Calculated properties

Within r2SCAN-D4//PBE0-D3(BJ), the gas-phase reaction Cu(iPr-amd) → CuH + CH3CH(CH3)NC(CH3)NC(CH3)CH3 (iPr-amd: N,N'-diisopropylacetamidinate) (remark: not checked against measurements) is found to have a heat of reaction, ΔH, at 298 K of 128.4 kJ mol⁻¹. Within r2SCAN-D4//PBE0-D3(BJ), the gas-phase reaction GeH3(NiPr2) → GeH2 + HNiPr2 (remark: not checked against measurements) is found to have a ΔrH(298 K) of 148.0 kJ mol⁻¹. Within r2SCAN-D4//ωB97X-D3(BJ), the gas-phase ligand exchange Cu(Me-amd) + BH3 → CuH + BH2N(C(CH3)(NCH3))(CH3) (Me-amd: N,N'-dimethylacetamidinate) (remark: not checked against measurements) is found to have a reaction enthalpy ΔHr (298 K) of -105.7 kJ mol⁻¹. the gas-phase abstraction Ir(MeCp)(cod) + OH → Ir(cyclo[C(CH2)CHCHCHCH])(cod) + H2O (cod: 1,5-cyclooctadiene) was studied in ωB97M-V//ωB97X-D3(BJ) (remark: this method missed its lab check on transition metals' reaction enthalpies), where its reaction enthalpy ΔHr (298 K) equals -102.9 kJ mol⁻¹, its Gibbs free energy of reaction at 100 °C and 1 bar equals -104.9 kJ mol⁻¹, its Gibbs free energy of reaction at 200 °C and 1 bar equals -105.6 kJ mol⁻¹, its Gibbs free energy of reaction at 300 °C and 1 bar equals -106.3 kJ mol⁻¹ and its Gibbs free energy of reaction at 400 °C and 1 bar equals -107.0 kJ mol⁻¹. the gas-phase reaction CH3N(CH3)CHCH2 → CH3N(CH2)CHCH2 + H was studied in PBE0-D3(BJ) (remark: not checked against measurements), where its heat of reaction, ΔH, at 298 K equals 361.3 kJ mol⁻¹ and its molar reaction entropy at 298 K, 1 bar equals 117 J/(mol K). the gas-phase oxygen transfer Ru(dmbd)(CO)2 + N2O → RuO(dmbd)(CO)2 + N2 (dmbd: 2,3-dimethylbutadiene) was studied in r2SCAN-D4//ωB97X-D3(BJ) (remark: the same calculation in ωB97M-V missed its lab check on transition metals' reaction enthalpies), where its reaction enthalpy ΔHr (298 K) equals -96.3 kJ mol⁻¹. Within CCSD(T)//PBE0-D3(BJ), the gas-phase reaction Ga(OEt)3 → GaH(OEt)2 + MeCHO (remark: not checked against measurements) is found to have a ΔrH(298 K) of 106.3 kJ mol⁻¹. the gas-phase reaction Pt(CH2CHCH2)2 → Pt(CH2CHCH2) + CH2CHCH2 was studied in rev-vdW-DF2//PBE0-D3(BJ) (remark: not checked against measurements), where its heat of reaction, ΔH, at 298 K equals 374.4 kJ mol⁻¹. Within RPBE//PBE0-D3(BJ), the gas-phase reaction SiCl3OC(CH3)(CHC(CH3)(O)) → CH3CCC(CH3)O + SiCl3OH (remark: not checked against measurements) is found to have a heat of reaction, ΔH, at 298 K of 84.6 kJ mol⁻¹. Within PBE0-D3(BJ)//ωB97X-D3(BJ), the gas-phase oxidative-addition pathway from RhCl(PF₃) + HCl to RhHCl₂(PF₃) (remark: the same calculation in ωB97M-V missed its lab check on transition metals' reaction enthalpies) is found to have a reaction enthalpy ΔHr (298 K) of -117.1 kJ mol⁻¹. the gas-phase reaction InH2(hmds) → InH + SiMe3(NHSiMe3) (hmds: bis(trimethylsilyl)amido) was studied in PBE0-D3(BJ) (remark: not checked against measurements), where its ΔrH(298 K) equals 31.4 kJ mol⁻¹ and its ΔS of reaction at T = 298 K and p = 1 bar equals 149 J/(mol K). the vapor-phase conversion of HfCl₄ and Zn(C₂H₅)₂ into Hf(C₂H₅)Cl₃ and Zn(C₂H₅)Cl by exchange of ligands was studied in PW6B95-D3(BJ)//ωB97X-D3(BJ) (remark: not checked against measurements), where its reaction enthalpy ΔHr (298 K) equals 19.5 kJ mol⁻¹. Within r2SCAN-D4//ωB97X-D3(BJ), the gas-phase reaction Ru(chd)(CO)2 + Si(NH2)(OSiH3)3 → RuH(NHSi(OSiH3)3)(chd)(CO)2 (second reactant: a molecular model of an amino group on oxide; surface modeled: silicon oxynitride; chd: 1,3-cyclohexadiene) (remark: not checked against measurements; the pair has a much lower bound form, so the molecule may stay on the site instead; a species has a lower, rearranged form; the path may end in a higher isomer of the product) is found to have a reaction enthalpy ΔHr (298 K) of -5.2 kJ mol⁻¹. Within PBE0-D3(BJ)//ωB97X-D3(BJ), the gas-phase reaction HN(CH3)2 + SiH(NH2)3 → H2 + Si(NH2)3(N(CH3)2) (second reactant: a molecular model of a hydride on nitride; surface modeled: silicon nitride) (remark: not checked against measurements) is found to have a reaction enthalpy ΔHr (298 K) of -57.5 kJ mol⁻¹. the gas-phase reaction WOBr4 → WOBr3 + Br was studied in r2SCAN-D4//PBE0-D3(BJ) (remark: not checked against measurements), where its heat of reaction, ΔH, at 298 K equals 225.9 kJ mol⁻¹. the gas-phase reaction Pt(CH3)2(cod) → Pt(cod) + C2H6 (cod: 1,5-cyclooctadiene) was studied in ωB97M(2)//PBE0-D3(BJ) (remark: not checked against measurements), where its heat of reaction, ΔH, at 298 K equals 198.0 kJ mol⁻¹.